According to GGA-PBEsol, ordered Sn$_{0.25}$Ge$_{0.25}$Si$_{0.5}$O$_{2}$ in C2 has a calculated widest gap near the Fermi level of 3.377 eV and a calculated gap between filled and empty levels of 3.377 eV.

According to r²SCAN, the neutral H interstitial in ordered Si$_{0.5}$Ge$_{0.5}$ in P2$_{1}$ (supercell of 32 atoms) has a largest shift of a host atom of 0.479 Å.